Calculations on an F atom (in ClF; bonded to Cl) of reacted ClF3 (split into ClFO (with O from the slab, with no bond to the surface) and 2 × F (on Si)) on dehydrated a-SiO2 surface carrying free OH groups (1.4 per nm²) alongside strained, exposed Si atoms (surface concentration Γ = 0.69 nm⁻²) with r²SCAN ΔSCF on r²SCAN+rVV10 geometries (remark: not checked against measurements; one small patch, and a learned potential made the glass; the surface is metastable, as it has a lower form; other products may be lower) yield an initial-state part of the F 1s shift (relative to F bonded to Cl in gaseous ClF3, a mean over 3 such atoms) of 0.53 eV.